DFT results

O-deficient orthorhombic Pca2_1 Hf0.75Zr0.25O2 with uncompensated vacancies on 3.12% of the O sites, stress-free, single Hf24Zr8O62 special quasirandom structure, lowest-barrier path found without constraints for polarization reversal in 32 formula units; r2SCAN+rVV10; volume per cation site at the transition state 32.90 Å3; calculated E_g (at the transition state) 1.82 eV
amorphous Si3N4 with 4.3×10¹⁴ cm⁻² NH2 and 4.3×10¹⁴ cm⁻² NH, inhibitor layer of pivalic acid (bound by tBuCOOH + NH2* → C5H9O2* + NH3), 1.16 nm² supercell; ωB97M-V//r2SCAN+rVV10 (remark: r2SCAN+rVV10 missed its lab check on layers' densities and losses; one patch of a glass that a learned potential made; the slab has a lower form); saturation coverage, until sites run out or further molecules gain over 0.6 eV less than the first 3.4 molecules per nm²
RhNbP (Pnma), b is the shortest and c the longest lattice vector; r2SCAN; a 6.344 Å; unit cell dimension b 3.748 Å; c-axis length 7.157 Å
bare Ni(111) substrate, ordered monolayer of the thiol C2H6S (R-SH → RS* + ½ H2, R = ethyl), 2-molecule cell, 5.5 molecules/nm²; BEEF-vdW on rev-vdW-DF2 geometries (remark: not checked against measurements; uncertain by about 0.2 μB); coating-induced spin moment change of the ferromagnetic slab -0.3 μB per molecule
quartz (silica) (P3221), substitutional boron impurity at the silicon site, total magnetic moment 1 μB for q = 0 and 0 μB for q = -1; r2SCAN (remark: one vibration describes it poorly; such values missed their lab check); Huang–Rhys factor S for relaxation in charge state 0 from the geometry of charge state -1 11; effective phonon energy ħΩ in charge state 0, along the 0/-1 configuration coordinate 27 meV; Huang–Rhys factor S for relaxation in charge state -1 from the geometry of charge state 0 34; effective phonon energy ħΩ in charge state -1, along the 0/-1 configuration coordinate 66 meV; emission linewidth at 0 K for electron capture by the 0 charge state 0.61 eV
the gas-phase ion-pair formation e⁻ + V(NEtMe)3 → V(NEtMe)2⁻ + NEtMe⁺ (rearranged) + e⁻; r2SCAN-D4//ωB97X-D3(BJ) (remark: not checked against measurements); thermodynamic energy threshold E_thr at 0 K 8.08 eV
H elimination from cyclo[CH2CHCHCHCHCH]* to give C6H6* and H* on the (111) facet of Rh; harmonic transition-state theory on r2SCAN+rVV10//rev-vdW-DF2 (remark: the same calculation in rev-vdW-DF2 missed its lab check on barriers; the slab's lower magnetic state isn't used); base-10 logarithm of the forward reaction rate constant in s⁻¹ at 200 °C 10.4; base-10 logarithm of the forward reaction rate constant in s⁻¹ at 300 °C 10.9; base-10 logarithm of the forward reaction rate constant in s⁻¹ at 400 °C 11.2; log10 of the reverse rate constant in s⁻¹ at 300 °C, per site at unit coverages 4.3
SiF4 adsorbate on Mo(110); detailed balance with unit sticking on r2SCAN+rVV10//rev-vdW-DF2 (remark: the same calculation in rev-vdW-DF2 missed its lab check on binding energies); log10 of the desorption rate constant in s⁻¹ at 200 °C 11.8; log10 of the desorption rate constant in s⁻¹ at 300 °C 12.2; log10 of the desorption rate constant in s⁻¹ at 400 °C 12.5
freestanding Hf0.5Zr0.5O2 membrane with (001) faces and 6 cation layers, derived from the polar oIII polymorph (Pca2_1), polar axis along c, alternating Hf/Zr layers, uptake of 3 H2O per 26 Å² on each face, face polarity labels taken from the as-cut slab; HSE06 on r2SCAN+rVV10 geometries (remark: not checked against measurements; the film left that phase as it relaxed, and what it became depends on the search); slab energy in excess of the bulk crystal and free H2O at 0 K, divided by the total area of both surfaces -0.159 J m-2; energy with respect to the bulk monoclinic (P21/c) phase and isolated H2O at 0 K 23.4 meV per cation
amorphous InGaZnO4 of low density (5.53 g/cm³), O atom (bonded to 2 In and 1 Ga; to 1 In, 1 Ga and 1 Zn without the defect; 2.45 Å from the defect) at interstitial H (charge +1; as a hydroxyl; nearest metals Zn at 2.6 Å, In at 2.7 Å, In at 2.8 Å, Ga at 3.2 Å and Ga at 3.2 Å); HSE06 on r2SCAN geometries (remark: such values missed their lab check; a learned potential made the glass; includes a lasting rearrangement of the glass); oxygen-17 quadrupolar coupling C_Q 6.39 MHz
Ta adatom on free-standing 1L 1H-TaS2 with one top-face S atom exchanged for O, relaxed adsorption geometry, approach from above; rev-vdW-DF2; net atomic charge of Ta from Bader analysis 1.32 e; Hirshfeld spin moment of Ta 0.00 μ_B; total magnetic moment 0 μ_B; closest Ta–O distance 1.92 Å; closest Ta–S distance 2.33 Å; d_min(Ta-Ta) 2.74 Å
wet-chemical oxidation of silicon by an aqueous HF/H2O2 mixture as modeled at the Si-Si bond of the Si(SiH3)F2-SiH3 cluster, stepwise oxidation mechanism, with 3 additional explicit waters, etchant as a preformed complex at 1 M; r2SCAN-D4/SMD//B3LYP-D4 (remark: this method missed its lab check; the change with temperature is unreliable); per-bond log10 TST rate (rate in s⁻¹) for 1 M preassociated etchant at T = 80 °C 7.2
aqueous cleavage of the Al-O bond of Al(OH)2(H2O)-OAl(OH)2(H2O) (a cluster model of Al2O3) by oxalic acid, 3 additional explicit H₂O, etchant at 1 mol L⁻¹, path starting with binding of the new group at the metal center; ωB97M-V/SMD//B3LYP-D4 (remark: this method missed its lab check; no saddle was found, so a constrained structure stands in for it; includes the metal's uptake of water; the metal may hold too few waters; forms with a further bridge, which can be much lower, were left out); Gibbs free energy change ΔG on going from the separated reactants to the second TS (Al–O bond formation) at 25 °C -16.4 kJ mol⁻¹
the aqueous cleavage of the Si-O bond of Si(OH)3-OSi(OH)3 (a cluster model of SiO2) by OH⁻, no further explicit waters, etchant at 1 mol/L, associative path; DLPNO-CCSD(T)/CBS//B3LYP-D4 plus ωB97M-V/SMD solvation (remark: this method missed its lab check; with so few waters the separated reactants lie too high, so the etchant seems too reactive); ΔG‡ at 25 °C (maximum rise in G from the reactants or any prior minimum) 41.3 kJ mol⁻¹; lg(k/s⁻¹) per bond from Eyring theory at 25 °C and c(etchant) = 1 mol/L 5.6
clean (100) surface of tungsten, one impact of a neutral 25 eV He atom, incident along the normal, on a line that passes 0.81 Å from W at the top and 1.67 Å from W 1.5 Å below the top, slab at 0 K; PBEsol on r2SCAN geometries (remark: not checked against measurements; one trajectory, not a mean; too near zero to tell its sign); E_final − E_initial (relaxed slab + outgoing species at rest vs. untouched slab + free projectile) -0.01 eV
MeCpH adsorbed on Ir(111), MeCpH: 1-methylcyclopentadiene; RPBE//rev-vdW-DF2 (remark: the same calculation in rev-vdW-DF2 missed its lab check on binding energies); Gibbs adsorption energy within the harmonic approximation at 200 °C and 10 Pa 0.69 eV; Gibbs adsorption energy within the harmonic approximation at 300 °C and 10 Pa 1.00 eV; Gibbs adsorption energy within the harmonic approximation at 400 °C and 10 Pa 1.30 eV
HfCp(NMe2)3 adsorbed on hydroxylated rutile SnO2(110), with 4.7 terminal OH and 4.7 bridging OH per nm², associative (non-dissociative) adsorption at 0.78 nm⁻²; RPBE-D3//r2SCAN+rVV10 (remark: not checked against measurements; the gap nearly closes, so it's sensitive to the cell and method; depends on the slab's thickness; at best metastable, as a reacted form is lower in r2SCAN+rVV10); ΔE_ads (negative means binding) -0.90 eV
loss of H from cyclo[CH2CH2CHCHCH](a) to yield CpH(a) + H(a) on CoSi2 (Si-terminated (111) surface); RPBE//rev-vdW-DF2; E_a from the adsorbed reactant 0.66 eV
Si in place of Hf paired with a vacancy of O at the 180° domain wall on (010) in polar orthorhombic (Pca21) HfO2, with the tetragonal pattern reversed and the polar layers in register, which is locally Pbca, charge 0, defect at (0, 0, 0) and (0.25, -0.25, 0.25) of the non-polar parent's cell, 3-fold O site, one defect per 53 Å² of wall, wall moving with oxygen crossing the cation plane; r2SCAN on r2SCAN+rVV10 geometries (remark: not checked against measurements); easier-direction activation barrier for a domain-wall step across the defect 0.440 eV; barrier to the wall stepping through the defect in the less favourable direction 0.945 eV; overall migration barrier of the domain wall past the defect in the easier direction 1.704 eV; overall barrier to wall passage through the defect, higher-barrier direction 1.704 eV; E_b of the pristine domain wall (same wall area) 0.856 eV
the reaction COH* → OH* + C* on Si-terminated IrSi(011) (axes b < a < c); harmonic transition-state theory on rev-vdW-DF2 (remark: this method missed its lab check on barriers); base-10 logarithm of the forward reaction rate constant in s⁻¹ at 200 °C 3.0; base-10 logarithm of the forward reaction rate constant in s⁻¹ at 300 °C 4.7; base-10 logarithm of the forward reaction rate constant in s⁻¹ at 400 °C 5.9; log10 of the reverse rate constant in s⁻¹ at 300 °C, per site at unit coverages 1.6
titanium disilicide (Fddd), vacancy-mediated germanium diffusion, Si-site substitutional–vacancy pair, vacancy also on the Si site, a shortest and c longest axis; r2SCAN (remark: not checked against measurements; activation energies built on it missed their lab check); barrier to migration parallel to the (001) plane 0.56 eV; E_m (3D), upper bound 0.80 eV; peak energy of the highest impurity–vacancy exchange step, measured from the most strongly bound impurity–vacancy pair 0.37 eV
Ir4 cluster adsorbed on graphene, lowest total energy among the structures sampled, no cluster-surface reaction; r2SCAN+rVV10 in VASP (remark: this method missed its lab check); mean adsorption energy per atom relative to free atoms (positive = exothermic) 3.69 eV
the reaction Ti(N(CH3)2)* → Ti* + N(CH3)2* on N/Ti-terminated TiN(100); harmonic transition-state theory on RPBE//rev-vdW-DF2 (remark: an earlier saddle may be higher); base-10 logarithm of the forward reaction rate constant in s⁻¹ at 200 °C -0.3; base-10 logarithm of the forward reaction rate constant in s⁻¹ at 300 °C 2.0; base-10 logarithm of the forward reaction rate constant in s⁻¹ at 400 °C 3.6; log10 of the reverse rate constant in s⁻¹ at 300 °C, per site at unit coverages 11.3
O3 adsorbed on the bare (100) facet of Cu, associative (non-dissociative) adsorption at 0.99 nm⁻²; rev-vdW-DF2 (remark: the same calculation in r2SCAN+rVV10 missed its lab check; at best metastable, as a reacted form is lower in r2SCAN+rVV10); ΔE_ads (negative means binding) -3.11 eV